| compound | symmetry | system | theory | remark | result |
|---|---|---|---|---|---|
| CsCl-type LuCd | Pm3̄m | r2SCAN structure | DFT (PBEsol) | - | areal ballistic conductance for transport normal to the (001) plane 0.587 ×10¹⁵ S/m²; areal ballistic conductance for transport normal to the (110) plane 0.664 ×10¹⁵ S/m²; areal ballistic conductance for transport normal to the (111) plane 0.681 ×10¹⁵ S/m² |
| pristine W(110) surface | - | reaction EtSH → SEt* + H* (dissociative adsorption), 1.13 nm² cell | r2SCAN+rVV10 | not checked against measurements | E_ads before reaction (negative = bound) -2.02 eV; reaction energy from separated reactants to product -3.70 eV |
| F on O's site in amorphous In-Ga-Zn oxide (In:Ga:Zn = 5:1:6) | - | at an O site originally bonded to Ga at 1.87 Å, Zn at 2.02 Å, Zn at 2.10 Å, Zn at 2.14 Å | r2SCAN meta-GGA | a learned potential made the glass; not checked against measurements; one site in one model; may include the glass's own relaxation; in a larger cell the conduction band may take its electrons | charge-state transition level (1+/1-) under the CBM -0.83 eV |
| H-terminated Si(100)-(2×1) (one H per dimer atom) | - | band of the wag of CH2 bonded to two C (one mode per cell) at the reacting site after the step Si-H* + Si(nPr)(OMe)3 → Si-Si(nPr)(OMe)2* + MeOH, 1.2 nm² cell | r2SCAN+rVV10 | not checked against measurements; this method's intensities are noisy on Si and Ge, and weak ones by twofold or more; the product may have lower forms | infrared intensity I_⊥ (per cell, field perpendicular to the surface plane) 2.3 km/mol |
| HfSiO₄ | I4₁/amd | point defect N_O, charge -1, Cs symmetry | PBEsol at r2SCAN's lattice | - | length of the defect's N-Si bond 1.651 Å |
| the gas-phase dissociative ionization e⁻ + InH(NMe3) → In(NMe3)⁺ + H + 2 e⁻ | - | - | PBE0-D3(BJ)//ωB97X-D3(BJ) | not checked against measurements | 0 K thermochemical limit for the reaction 7.25 eV |
| alpha-quartz SiO2 | P3221 | As on Si's site next to P on Si's site, charge -1, spin 1/2, about C1 symmetry, nucleus: As with 3 O at 1.82 to 2.07 Å, part of the defect and with the most spin | r2SCAN on HSE06 geometries | this charge is never the stable one | ⁷⁵As nuclear quadrupole coupling constant -255 MHz; Voronoi atomic spin population ρ 0.671 electrons |
| dissociation of adsorbed HCHO into adsorbed HCO and H on Ru(101̄1) | - | - | rev-vdW-DF2 | not checked against measurements | reaction energy relative to isolated adsorbed species, without coadsorbate interactions -0.51 eV |